Crystal & Symmetry & Functional & Remark & Speed of sound (shear waves, polycrystal) [km s⁻¹] & Debye temperature from elastic constants [K] \\
\hline
orthorhombic Au$_3$SnBiSb & Cmcm & GGA-PBEsol & - & 1.231 & 145.0 \\
triclinic Hf$_2$Zr$_4$S$_3$ & P$\bar{1}$ & r²SCAN & - & 2.769 & 339.8 \\
Mn3FeCoGe3 & P6322 & MACE-MPA-0 (machine-learned potential) & - & 2.807 & 394.3 \\
rhombohedral CaCu$_3$Si$_3$GeO$_{12}$ & R$\bar{3}$ & HSE & - & 5.579 & 899.0 \\
monoclinic AuCu$_2$Ag$_4$In$_2$ & Cm & r²SCAN & - & 1.327 & 174.4 \\
Mg2Ta4Se3S5 & Pm & PET-MAD-S 1.6+D3(BJ) (machine-learned potential) & - & 2.716 & 336.9 \\
tetragonal NaAgTa$_2$N$_4$ & I$\bar{4}$ & PET-OMAD-S (machine-learned potential) & - & 2.101 & 286.6 \\
Fe4Pd3Pt2 & Imm2 & MACE-MPA-0 (machine-learned potential) & - & 2.466 & 339.1 \\
monoclinic FrAgSnCl$_2$F$_4$ & C2 & HISS & - & 1.178 & 132.4 \\
hexagonal V$_2$CrB$_6$ & P6/mmm & GGA-PBEsol & - & 6.484 & 1082 \\
SrPdP & Amm2 & GGA-PBEsol & - & 2.507 & 300.6 \\
orthorhombic LiMgLa$_2$Rh$_2$Si$_4$ & C222 & MACE-MPA-0 (machine-learned potential) & - & 2.905 & 364.7 \\
CoNi2Al2 & R-3m & GGA-PBEsol & - & 3.349 & 491.9 \\
Ba2Ga2Al2Se5S3 & P1 & r²SCAN & - & 2.109 & 229.7 \\
SrCaAuP & Cm & GGA-PBEsol & doubtful: it relaxed to a cell whose proportions differ from the given one's by over 8% & 1.569 & 172.4 \\
rhombohedral Hf$_3$TaSb$_4$ & R3 & PET-OMat-S (machine-learned potential) & - & 2.020 & 241.3 \\
monoclinic W$_2$AlInO$_8$ & C2/c & CHGNet 0.3.0 (machine-learned potential) & - & 2.772 & 408.4 \\
monoclinic La$_4$PdPSeS & P2/m & r²SCAN & - & 2.282 & 251.4 \\
orthorhombic Ca$_4$Cu$_3$AgCo$_2$O$_4$S$_4$ & C222 & MACE-MPA-0 (machine-learned potential) & doubtful: it relaxed to a cell whose proportions differ from the given one's by over 8% & 2.445 & 331.9 \\
monoclinic Cu$_2$HfS$_2$Se & C2/m & GGA-PBEsol & - & 1.899 & 236.2 \\
orthorhombic Hf$_6$Co$_4$Cu$_5$Au & Amm2 & PET-OMat-S (machine-learned potential) & - & 2.057 & 274.4 \\
Zr3NiIrPdAl3 & P-6 & PET-OMat-S (machine-learned potential) & - & 2.638 & 341.2 \\
Mn4Rh8AlSi3 & Pm-3m & SevenNet-0 (machine-learned potential) & - & 1.872 & 265.6 \\
monoclinic Ni$_6$Co$_5$Pt & Pm & PET-OMat-S (machine-learned potential) & - & 3.027 & 447.8 \\